First-principles data

Q: What does r²SCAN+rVV10 give for a single molybdenum atom on free-standing graphene with a V2(555-777) defect (at the first-order saddle point of the penetration path) (remark: the spin state depends on the k-mesh; the saddle is unconfirmed)?
A: The Hirshfeld moment of Mo is 1.20 μB and the net spin moment is 2 μB.